Calculated properties

Q: What does HSE06 ΔSCF on r2SCAN+rVV10 geometries give for a C atom (in a molecule with no bond to the surface; bonded to 3 H and O) of intact adsorbed Hf(MeCp)2Me(OMe) on SiO2 (amorphous, Si-CH3 coverage 4.1 nm⁻²) (surface concentration Γ = 0.69 nm⁻²) (remark: not checked against measurements; one small patch, and a learned potential made the glass)?
A: The core-level C 1s binding-energy shift (relative to C bonded to 3 H and O in gaseous Hf(MeCp)2Me(OMe)) is -1.26 eV.

Task: estimate the r2SCAN ΔSCF on r2SCAN+rVV10 geometries result for a C atom (in C6H14NSi; bonded to H, N and 2 C; one of 2 alike) of reacted SiH3(NiPr2) (split into C6H14NSi (on N and Si), H (on Si) and 2 × H (on N)) on bare β-Si3N4(0001) (coverage 0.67 per nm²) (remark: not checked against measurements; the surface is metastable, as it has a lower form; other products may be lower).
Answer: core-level C 1s binding-energy shift (relative to C bonded to H, N and 2 C in gaseous SiH3(NiPr2)) -0.29 eV, initial-state part of the C 1s shift (relative to C bonded to H, N and 2 C in gaseous SiH3(NiPr2)) 0.90 eV and final-state (screening) part of the C 1s shift (relative to C bonded to H, N and 2 C in gaseous SiH3(NiPr2)) -1.19 eV